Simulation summary

crystal; space group; functional; result
Rh3Co2V3; Immm; r²SCAN; "d ln M/d ln V 4.71; inverse volume compressibility 192 GPa"
AlAu6Ti5; Immm; r²SCAN; net spin magnetic moment including spin–orbit interaction 4.95 μB per formula unit